{"formula": "the reaction HCO* → CO* + H* on Rh(211)", "xc": "optB88-vdW//rev-vdW-DF2", "remark": "not checked against measurements", "reaction energy (each species adsorbed separately) [eV]": -1.05}
{"formula": "the gas-phase dissociative ionization e⁻ + NEt3 → CH3CHN(CH2CH3)2 + H⁺ + 2 e⁻", "case": "parent molecule: triethylamine", "xc": "B2GP-PLYP-D3(BJ)//ωB97X-D3(BJ)", "remark": "this method's mean absolute error is over its lab check's limit", "thermochemical threshold energy at 0 K [eV]": 17.29}
{"formula": "m-hafnium oxide", "case": "point defect Cr(Hf), in its lowest form at each charge", "xc": "HSE06", "remark": "the supercell may bias an open shell's anisotropy; not checked against measurements", "lowest principal value of the elastic dipole (positive if it expands the crystal) (charge -2, Fermi level at the valence band top) [eV]": -0.3, "middle principal value of the elastic dipole (positive if it expands the crystal) (charge -2, Fermi level at the valence band top) [eV]": 5.3, "highest principal value of the elastic dipole (positive if it expands the crystal) (charge -2, Fermi level at the valence band top) [eV]": 11.3}
{"formula": "reaction Ni(tmeda)Cl2* + H* → Ni(tmeda)Cl* + HCl* on Si-terminated NiSi2(111)", "case": "tmeda: tetramethylethylenediamine", "xc": "optB88-vdW//rev-vdW-DF2", "remark": "this method puts whole depositions too far uphill", "reaction energy (each species adsorbed separately) [eV]": -0.24}
{"formula": "an isolated pair of neutral N and Ni atoms", "case": "lowest electronic state found, relative to the separate atoms", "xc": "scalar-relativistic MP2", "remark": "not checked against measurements; far from CCSD(T), as second order isn't enough", "interaction energy (1.2 Å apart) [eV]": 1.432, "interaction energy (1.3 Å apart) [eV]": -2.405, "interaction energy (1.4 Å apart) [eV]": -4.268}
{"formula": "Cl_O in amorphous In-Ga-Zn-O (In:Ga:Zn = 2:2:1)", "case": "at an O site originally bonded to Ga at 1.83 Å, Ga at 1.87 Å, In at 2.19 Å, Fermi level at the conduction band minimum, against ½Cl2 and ½O2", "xc": "r²SCAN", "remark": "a learned potential made the glass; not checked against measurements; one site in one model; in a larger cell the conduction band may take its electrons", "formation energy (charge -1) [eV]": 3.58}
{"formula": "CHOH adsorbed on Mo(110) already carrying 10.7 F adatoms per square nanometre", "case": "1.12 nm² cell", "xc": "rev-vdW-DF2", "remark": "the layer rearranges into a higher form than its reference, and a lower one may exist; the layer has a lower arrangement that the search missed", "net Bader charge on the adsorbate [e]": -0.70, "work function change on adsorption [eV]": -0.24, "highest harmonic wavenumber of the adsorbate [cm-1]": 3485}
{"formula": "(111) surface of iridium with 25% of its fcc hollows occupied by oxygen in a 2×2 superstructure", "case": "O atom (bonded to C; O-C 1.20 Å) of intact adsorbed CoCp(CO)2, coverage 0.98 per nm²", "xc": "r²SCAN ΔSCF on r²SCAN+rVV10 geometries", "remark": "its lab check passed, but had no case like this; partly dissociated, with a bond stretched by over 18%; at best metastable, as a reacted form is lower; a bond of the surface opens", "core-level O 1s binding energy (from the Fermi level, calibrated to one measured line) [eV]": 529.86}